DFT results

| formula | symmetry | theory | electric field gradient Vzz at Ga [×10²¹ V/m²] | EFG asymmetry (Ga) | abs(CQ) for Ga [MHz] | highest Ga NQR frequency [MHz] |
|---|---|---|---|---|---|---|
| Ru2GaBa5O11 | Pnma, #62 | DFT (r2SCAN) | -5.08 | 0.79 | 21.0 | 11.6 |